Y3CuAl3Si2 (P-62m) by MS-B86bl (remark: doubtful: it includes the strain energy of another functional's geometry) -> formation energy -0.7 eV per atom
HfZr2S2Te4 (Cm) by r2SCAN+D3(BJ) -> formation energy -1.3 eV per atom
K2S2O5 (P21/m), (010) surface, 9.2 Å film by r2SCAN+rVV10 -> surface formation energy 0.4 J/m²
tetragonal As2HgSn (I-42d), tin-site indium, site fraction 1/8 by HSE06 (remark: doubtful: it includes the strain energy of another functional's geometry) -> substitution energy E_sub 0.2 eV
SrRhF6 (R-3m), (11-20) surface, 7.2 Å film by HISS -> magnetic moment per atom 0.1 μB per atom
tetragonal BiGeScTe4 (I-4m2) by r2SCAN -> formation energy -0.5 eV per atom
tetragonal Au3Hf2Rh (P4mm), neutral rhodium monovacancy, simulation box of 24 atoms by r2SCAN -> average outward displacement of the defect's nearest neighbors -0.040 Å, maximum host-atom displacement 0.158 Å
monoclinic N6ScY2Zr3 (C2/m), neutral interstitial nitrogen, 36-atom supercell, referenced to the pure elements by r2SCAN -> E_form 2.6 eV